When a Fe–vacancy defect pair (Fe_Ga–V_N) in wurtzite gallium nitride (charge +1, spin 5/2, about Cs symmetry, nucleus: Ga with 4 N at 1.94 to 1.96 Å, 3.19 Å from the atom with the most spin, mean of 2 alike) is calculated with r2SCAN on HSE06 geometries, the nuclear quadrupole coupling constant (NQCC) of gallium-69 is 6.80 MHz and the spin density integrated over the atom's Voronoi cell is 0.011 electrons.